Computed values

* wurtzite-phase ZnO(0001) layer between two molybdenum (110) contacts held at the same potential, thickness 8 cation planes, bcc Mo lattice-matched to the film, single-domain: LDA on r2SCAN+rVV10 geometries (remark: the same calculation in HSE06 missed its lab check; an interface reacted; carriers spilled into the film in r2SCAN+rVV10, so barriers and fields reflect a pinned band edge, not the interface) electron barrier (interface that the polarization points away from) -0.77 eV, electron barrier (interface that the polarization points toward) -0.73 eV, hole barrier (interface that the polarization points away from) 1.52 eV, hole barrier (interface that the polarization points toward) 1.48 eV
* aqueous conversion of [Cu(C4H5NO4)(H2O)2] (square pyramidal, doublet, ligand bound by 1 amine N and 2 carboxyl O) to [Cu(C4H5NO4)(H2O)4] (octahedral, doublet, ligand bound by 1 amine N and 1 carboxyl O), balanced by liquid water; ligand, in any protonation state: L-aspartate: ωB97M-V/SMD//B3LYP-D4 with no outer waters (remark: not checked against measurements) standard Gibbs energy change at 25 °C 1.6 kJ/mol